{"compound": "HF adsorbed on β-Si3N4(0001) with 6.0 NH2 and 6.0 NH per nm²", "system": "coverage 0.67 per nm², intact", "method": "r²SCAN+rVV10", "total Bader charge summed over the adsorbate atoms, net of nuclear charge [e]": -0.12, "vacuum level shift upon adsorption [eV]": 0.53}
{"compound": "Si(OEt)4 adsorbed on Ir(111), with a quarter layer of O in fcc hollows (2×2)", "system": "coverage 0.98 per nm², intact", "method": "r²SCAN+rVV10", "remark": "at best metastable, as a reacted form is lower in r2SCAN+rVV10", "total Bader charge summed over the adsorbate atoms, net of nuclear charge [e]": 0.18, "adsorbate-induced work-function shift, Δφ [eV]": -1.35}
{"compound": "H_ad on Pt(111)", "method": "rev-vdW-DF2", "q_Bader(ads) [e]": -0.05, "work function change upon adsorption at one adsorbate per 1.29 nm² [eV]": -0.02, "maximum harmonic vibrational wavenumber of the adsorbate [cm-1]": 1019}
{"compound": "trimethylgallium molecule adsorbed on the bare (101̄0) surface of AlN", "system": "coverage 1.08 per nm², intact", "method": "r²SCAN+rVV10", "remark": "partly dissociated, with a bond stretched by over 18%; at best metastable, as a reacted form is lower in r2SCAN+rVV10", "total Bader charge summed over the adsorbate atoms, net of nuclear charge [e]": -0.21, "vacuum level shift upon adsorption [eV]": -0.04}
{"compound": "Hf(OEt)4 adsorbed on TiN(111), with a full layer of O in the places of the next N", "system": "coverage 0.68 per nm², intact", "method": "r²SCAN+rVV10", "remark": "an idealized termination; at best metastable, as a reacted form is lower in r2SCAN+rVV10; a bond of the surface opens", "total Bader charge summed over the adsorbate atoms, net of nuclear charge [e]": 0.25, "adsorbate-induced work-function shift, Δφ [eV]": -1.43}
{"compound": "atomic Rh adsorbed on Rh(111) precovered with 9.9 AlCl per nm²", "system": "1.01 nm² cell", "method": "rev-vdW-DF2", "q_Bader(ads) [e]": -0.85, "ΔWF on adsorption [eV]": -0.02, "maximum harmonic vibrational wavenumber of the adsorbate [cm-1]": 193}
{"compound": "CHCHCHCHC adsorbed on Si-terminated ZrSi2(021) (axes c < a < b)", "method": "rev-vdW-DF2", "q_Bader(ads) [e]": -2.43, "work function change upon adsorption at one adsorbate per 0.92 nm² [eV]": -0.70, "maximum harmonic vibrational wavenumber of the adsorbate [cm-1]": 3090}
{"compound": "ZnEt2 adsorbed on bare Ge(100), with buckled dimers (p(2×2))", "system": "coverage 0.78 per nm², intact", "method": "r²SCAN+rVV10", "remark": "at best metastable, as a reacted form is lower in r2SCAN+rVV10", "total Bader charge summed over the adsorbate atoms, net of nuclear charge [e]": 0.04, "vacuum level shift upon adsorption [eV]": -0.37}
{"compound": "aniline adsorbed on bare rutile TiO2(110)", "system": "coverage 0.87 per nm², intact", "method": "r²SCAN+rVV10", "total Bader charge summed over the adsorbate atoms, net of nuclear charge [e]": 0.15, "vacuum level shift upon adsorption [eV]": -0.85}
{"compound": "HCl adsorbed on GaAs(100)-(2×2), ending in As-S pairs", "system": "coverage 0.78 per nm², intact", "method": "r²SCAN+rVV10", "total Bader charge summed over the adsorbate atoms, net of nuclear charge [e]": -0.05, "vacuum level shift upon adsorption [eV]": 0.08}
{"compound": "adsorbed CH₃CH on Si-terminated C54-TiSi₂(111)", "method": "rev-vdW-DF2", "q_Bader(ads) [e]": -1.30, "work function change upon adsorption at one adsorbate per 1.36 nm² [eV]": -0.26, "maximum harmonic vibrational wavenumber of the adsorbate [cm-1]": 3010}
{"compound": "RuF₄ on the Al-terminated (100) surface of RuAl precovered with 11.2 F/nm²", "system": "1.07 nm² cell", "method": "rev-vdW-DF2", "remark": "the surface itself rearranges; the layer rearranges into a higher form than its reference, and a lower one may exist", "q_Bader(ads) [e]": -2.54, "ΔWF on adsorption [eV]": -0.55, "maximum harmonic vibrational wavenumber of the adsorbate [cm-1]": 485}
{"compound": "Ti(C₂H₅)Cl₃(ads) on Al₃Ti(110) with Al termination", "method": "rev-vdW-DF2", "q_Bader(ads) [e]": -1.74, "work function change upon adsorption at one adsorbate per 1.4 nm² [eV]": 0.07, "maximum harmonic vibrational wavenumber of the adsorbate [cm-1]": 3001}
{"compound": "AlMe3 adsorbed on α-cristobalite SiO2(101) with 4.9 Cl per nm²", "system": "coverage 0.61 per nm², intact", "method": "r²SCAN+rVV10", "remark": "at best metastable, as a reacted form is lower in r2SCAN+rVV10", "total Bader charge summed over the adsorbate atoms, net of nuclear charge [e]": 0.01, "vacuum level shift upon adsorption [eV]": 0.13}
{"compound": "atomic Co adsorbed on Co/Si-terminated CoSi(100)", "method": "rev-vdW-DF2", "q_Bader(ads) [e]": -0.26, "work function change upon adsorption at one adsorbate per 1.17 nm² [eV]": -0.14, "maximum harmonic vibrational wavenumber of the adsorbate [cm-1]": 231}
{"compound": "Ti(OMe)4 adsorbed on bare α-Al2O3(0001)", "system": "coverage 0.73 per nm², intact", "method": "r²SCAN+rVV10", "total Bader charge summed over the adsorbate atoms, net of nuclear charge [e]": -0.31, "vacuum level shift upon adsorption [eV]": -0.77}
{"compound": "Ru(CH3C(O)CHC(CH2)O)(acac)2 adsorbed on Ru(10-15)", "system": "acac: acetylacetonate", "method": "rev-vdW-DF2", "q_Bader(ads) [e]": -1.75, "work function change upon adsorption at one adsorbate per 1.69 nm² [eV]": -0.73, "maximum harmonic vibrational wavenumber of the adsorbate [cm-1]": 3099}
{"compound": "SiCl(ads) on TaSi₂(101̄2) with Si termination", "method": "rev-vdW-DF2", "q_Bader(ads) [e]": -0.33, "work function change upon adsorption at one adsorbate per 1.53 nm² [eV]": 0.10, "maximum harmonic vibrational wavenumber of the adsorbate [cm-1]": 521}
{"compound": "ZrCl4 adsorbed on fluorinated monoclinic HfO2(001), with 7.6 bridging F per nm²", "system": "coverage 0.95 per nm², intact", "method": "r²SCAN+rVV10", "remark": "one of several forms of this termination; the surface is metastable, as it has a lower form", "total Bader charge summed over the adsorbate atoms, net of nuclear charge [e]": 0.04, "vacuum level shift upon adsorption [eV]": 0.56}
{"compound": "CH₂F₂/NiSi(010), clean surface, Pnma setting (b shortest)", "system": "coverage 0.89 per nm², intact", "method": "r²SCAN+rVV10", "remark": "the thin slab distorts; the surface is metastable, as it has a lower form; at best metastable, as a reacted form is lower in r2SCAN+rVV10", "total Bader charge summed over the adsorbate atoms, net of nuclear charge [e]": -0.05, "adsorbate-induced work-function shift, Δφ [eV]": -0.52}
{"compound": "Si(CH3)(N(CH3)2) adsorbed on Mo(110)", "method": "rev-vdW-DF2", "q_Bader(ads) [e]": -0.29, "work function change upon adsorption at one adsorbate per 1.12 nm² [eV]": -0.69, "maximum harmonic vibrational wavenumber of the adsorbate [cm-1]": 3020}
{"compound": "cyclo-CCCH₂CHCHCHCHCH adsorbed on the Al/Ir-terminated IrAl(110) surface", "method": "rev-vdW-DF2", "q_Bader(ads) [e]": -0.97, "work function change upon adsorption at one adsorbate per 1.02 nm² [eV]": -0.87, "maximum harmonic vibrational wavenumber of the adsorbate [cm-1]": 3049}
{"compound": "RuO₄ over W(110) half covered by a (2×1) O adlayer in threefold hollows", "system": "coverage 0.88 per nm², intact", "method": "r²SCAN+rVV10", "remark": "at best metastable, as a reacted form is lower in r2SCAN+rVV10", "total Bader charge summed over the adsorbate atoms, net of nuclear charge [e]": -1.67, "adsorbate-induced work-function shift, Δφ [eV]": 0.56}
{"compound": "Ta((CH3)3CN)N adsorbed on N-terminated ε-TaN(10-11)", "method": "rev-vdW-DF2", "q_Bader(ads) [e]": -0.52, "work function change upon adsorption at one adsorbate per 1.12 nm² [eV]": -0.91, "maximum harmonic vibrational wavenumber of the adsorbate [cm-1]": 3026}
{"compound": "1,3-dimethylimidazol-2-ylidene adsorbed on 4H-SiC(0001), with one OH on each top Si atom", "system": "coverage 1.02 per nm², intact", "method": "r²SCAN+rVV10", "remark": "an idealized termination; at best metastable, as a reacted form is lower in r2SCAN+rVV10", "total Bader charge summed over the adsorbate atoms, net of nuclear charge [e]": 0.13, "vacuum level shift upon adsorption [eV]": -1.00}
{"compound": "BC adspecies on the Si-terminated (011) surface of PtSi (cell axes b < a < c)", "method": "rev-vdW-DF2", "remark": "the surface itself rearranges", "q_Bader(ads) [e]": -1.12, "work function change upon adsorption at one adsorbate per 1.58 nm² [eV]": -0.07, "maximum harmonic vibrational wavenumber of the adsorbate [cm-1]": 1273}
{"compound": "SiH₂I₂ adsorbed on the fluorinated m-ZrO₂(1̄11) surface with a surface F density of 18.0 nm⁻²", "system": "coverage 0.75 per nm², intact", "method": "r²SCAN+rVV10", "remark": "the surface is metastable, as it has a lower form", "total Bader charge summed over the adsorbate atoms, net of nuclear charge [e]": 0.08, "vacuum level shift upon adsorption [eV]": -0.29}
{"compound": "ZnMe2 adsorbed on hydroxylated bixbyite In2O3(111), with 3.4 bridging OH per nm²", "system": "coverage 0.56 per nm², intact", "method": "r²SCAN+rVV10", "remark": "at best metastable, as a reacted form is lower in r2SCAN+rVV10", "total Bader charge summed over the adsorbate atoms, net of nuclear charge [e]": -0.02, "vacuum level shift upon adsorption [eV]": 0.20}
{"compound": "atomic Ni adsorbed on Al/Ni-terminated NiAl(110) precovered with 5.3 Al(CH3) per nm²", "system": "0.94 nm² cell", "method": "rev-vdW-DF2", "q_Bader(ads) [e]": -2.49, "ΔWF on adsorption [eV]": 0.29, "maximum harmonic vibrational wavenumber of the adsorbate [cm-1]": 215}
{"compound": "Co(CH3C(O)CHC(CH2)O)(acac) adsorbed on Al/Co-terminated CoAl(110)", "system": "acac: acetylacetonate", "method": "rev-vdW-DF2", "remark": "the program warned about an electronic state", "q_Bader(ads) [e]": -1.52, "work function change upon adsorption at one adsorbate per 1.6 nm² [eV]": -0.84, "maximum harmonic vibrational wavenumber of the adsorbate [cm-1]": 3102}
{"compound": "H₂O on clean α-MoO₃(010)", "system": "coverage 0.77 per nm², intact", "method": "r²SCAN+rVV10", "total Bader charge summed over the adsorbate atoms, net of nuclear charge [e]": 0.02, "vacuum level shift upon adsorption [eV]": -0.41}
{"compound": "SiH₂ adsorbed on Si-terminated t-WSi₂(112)", "method": "rev-vdW-DF2", "q_Bader(ads) [e]": 0.19, "work function change upon adsorption at one adsorbate per 1.24 nm² [eV]": 0.00, "maximum harmonic vibrational wavenumber of the adsorbate [cm-1]": 2128}